* cubic Cs2AgPBr6 (#225): MGGAC electron effective mass m* 0.27 m0
* trigonal AlBP2 (#156), under an applied pressure of 2.5 GPa: mBEEF cell volume per atom 15 A^3/atom